Simulation summary

a single Mo adatom on Al(111) with Ga in a quarter of its top layer | RPBE (remark: the same calculation in r2SCAN+rVV10 missed its lab check on metal adatoms; the adatom is only metastable, as it can enter the surface; the adatom is metastable, as it's lower once it enters or rearranges the surface; functionals disagree on its spin; the added element's arrangement is assumed) | adatom binding energy relative to the free atom (negative = bound) -2.979 eV